{"compound": "YZn2Ga2 (100) surface", "space_group": "P4/nmm, no. 129", "system": "d_slab = 8.1 Å", "method": "HSE12s", "remark": "doubtful: it includes the strain energy of another functional's geometry", "surface formation energy [J/m²]": 1.2}
{"compound": "lutetium tantalate (LuTaO4)", "space_group": "C2/m, no. 12", "system": "(001) facet, d_slab = 13.4 Å", "method": "r2SCAN+rVV10", "surface formation energy [J/m²]": 1.4}
{"compound": "Ag3In2Sn2 (110) surface", "space_group": "C2/m, no. 12", "system": "d_slab = 9.0 Å", "method": "PET-MAD-S 1.6 (machine-learned potential)", "surface formation energy [J/m²]": 0.5}
{"compound": "GeTe2", "space_group": "I-42d", "system": "(110) surface, 8.3 Å film", "method": "PET-OMAD-S (machine-learned potential)", "surface formation energy [J/m²]": 0.2}
{"compound": "HgSnS (11-20) surface", "space_group": "P3m1, no. 156", "system": "d_slab = 5.9 Å", "method": "DFT (LDA)", "remark": "doubtful: it includes the strain energy of another functional's geometry", "surface formation energy [J/m²]": 0.3}
{"compound": "BaIrSnGe (100) surface", "space_group": "P4/nmm, no. 129", "system": "d_slab = 4.2 Å", "method": "DFT (PBEsol)", "surface formation energy [J/m²]": 0.8}
{"compound": "RuZnO4 (001) surface", "space_group": "P2/c, no. 13", "system": "d_slab = 5.0 Å", "method": "DFT (r2SCAN)", "surface formation energy [J/m²]": 0.9}
{"compound": "Sc2Rh6B (111) surface", "space_group": "Fm-3m, no. 225", "system": "d_slab = 9.1 Å", "method": "r2SCAN+SOC", "remark": "doubtful: it includes the strain energy of another functional's geometry", "surface formation energy [J/m²]": 2.3}
{"compound": "hexagonal beryllium nitride (10-10) surface", "system": "d_slab = 9.8 Å", "method": "DFT (r2SCAN)", "surface formation energy [J/m²]": 1.9}
{"compound": "TiRuAgAl (100) surface", "space_group": "I-4m2, no. 119", "system": "d_slab = 7.5 Å", "method": "AM05", "remark": "doubtful: it includes the strain energy of another functional's geometry", "surface formation energy [J/m²]": 1.8}
{"compound": "Y2CuAl3", "space_group": "P63/mmc", "system": "(10-10) surface, 14.3 Å film", "method": "r2SCAN+D3(BJ)-ATM", "surface formation energy [J/m²]": 1.5}
{"compound": "PuRh3 (111) surface", "space_group": "Pm-3m, no. 221", "system": "d_slab = 6.8 Å", "method": "LDA (VWN)", "remark": "doubtful: it includes the strain energy of another functional's geometry", "surface formation energy [J/m²]": 2.3}
{"compound": "AgAl7 (11-20) surface", "space_group": "R-3m, no. 166", "system": "d_slab = 7.2 Å", "method": "DFT (r2SCAN)", "surface formation energy [J/m²]": 1.0}
{"compound": "Zr4Al (110) surface", "space_group": "I4/m, no. 87", "system": "d_slab = 5.0 Å", "method": "DFT (LDA)", "remark": "doubtful: it includes the strain energy of another functional's geometry", "surface formation energy [J/m²]": 2.2}
{"compound": "CuAu5Sn4 (110) surface", "space_group": "I4, no. 79", "system": "d_slab = 11.8 Å", "method": "PET-MAD-S 1.6 (machine-learned potential)", "surface formation energy [J/m²]": 0.6}
{"compound": "SnSi4C2Ge3 (100) surface", "space_group": "Imm2, no. 44", "system": "d_slab = 7.0 Å", "method": "PET-MAD-S 1.6 (machine-learned potential)", "surface formation energy [J/m²]": 1.0}
{"compound": "BeGeN2 (010) surface", "space_group": "Pna21, no. 33", "system": "d_slab = 8.9 Å", "method": "r2SCAN+rVV10", "surface formation energy [J/m²]": 2.4}
{"compound": "Sc2InAlN4 (110) surface", "space_group": "P4mm, no. 99", "system": "d_slab = 4.5 Å", "method": "DFT (PBEsol)", "surface formation energy [J/m²]": 1.0}
{"compound": "Ti5RhSb2", "space_group": "I4/mcm", "system": "(101) surface, 6.9 Å film", "method": "hybrid DFT (HSE06)", "remark": "doubtful: it includes the strain energy of another functional's geometry", "surface formation energy [J/m²]": 1.7}
{"compound": "Ag8As (100) surface", "space_group": "I4/mmm, no. 139", "system": "d_slab = 13.0 Å", "method": "DFT (LDA)", "remark": "doubtful: it includes the strain energy of another functional's geometry", "surface formation energy [J/m²]": 1.4}
{"compound": "Ta2Si", "space_group": "Pnma", "system": "(100) surface, 6.7 Å film", "method": "DFT (LDA)", "remark": "doubtful: it includes the strain energy of another functional's geometry", "surface formation energy [J/m²]": 3.5}
{"compound": "KGdS2 (11-20) surface", "space_group": "R-3m, no. 166", "system": "d_slab = 6.1 Å", "method": "HISS", "remark": "doubtful: it includes the strain energy of another functional's geometry", "surface formation energy [J/m²]": 0.8}
{"compound": "Hf2NbAl (010) surface", "space_group": "Cmcm, no. 63", "system": "d_slab = 14.8 Å", "method": "TM", "remark": "doubtful: it includes the strain energy of another functional's geometry", "surface formation energy [J/m²]": 2.4}
{"compound": "Ba2PdO3 (001) surface", "space_group": "Immm, no. 71", "system": "d_slab = 19.8 Å", "method": "MACE-MPA-0 (machine-learned potential)", "surface formation energy [J/m²]": 0.5}